{"formula": "Ni₃Al₂AgCu₉", "sg": "Cm", "xc": "DFT-LDA", "remark": "doubtful: it includes the strain energy of another functional's geometry", "alloy formation enthalpy from the R3m parent compounds NiAgCu₃ and NiAlCu₃ [meV per atom]": -24.39}